{"compound": "Cu3AgIn2", "space_group": "P1", "method": "PBEsol", "remark": "doubtful: the cell and its end members may not have kept one structure", "mixing energy relative to Ag2In and Cu2In in the C2/c structure [meV per atom]": 4.095}